PET-MAD-S 1.6+D3(BJ) (machine-learned potential) gives C4Br4S3 in No. 2 (at 2 GPa) a volume of 20.1 A^3/atom.
HSE06 predicts that Ba2Li2STeF2 in No. 99 has a calculated minimum direct band gap of 3.537 eV and a median optical transition energy of 7.049 eV.
PBEsol predicts that KAgC2N2 in No. 166 has a conduction-band effective mass of 0.79 mₑ.
PBEsol predicts that BeHg3STe3 in No. 25 has an optical reflectivity at a wavelength of 589 nm of 38.75 %, a 589 nm refractive index of 3.542, a k (589 nm) of 1.582, a 193 nm refractive index of 1.337 and a k (193 nm) of 2.194.
HSE06 predicts that WRu2Zn in Fm-3m has a volume of 13.9 A^3/atom.
mBEEF predicts that Ta2V2CrRh in No. 8 (remark: doubtful: it includes the strain energy of another functional's geometry) has a configurational energy (Amm2 ordering taken as zero) of 10.87 meV/atom.
HSE06+D3 gives C6FI2N3O6 in No. 5 (uniaxial strain ∥ [001]: +2%, transverse dimensions constant) a calculated minimum direct band gap of 3.274 eV, a strain energy of 0.043 meV/atom and a stress along the uniaxial loading direction (positive for tension) of 0.414 GPa.
SevenNet-l3i5 (machine-learned potential) predicts that Pb2SnTiO6 in No. 160 (remark: without LO-TO splitting) has a top zone-centre optical mode of 736 cm-1.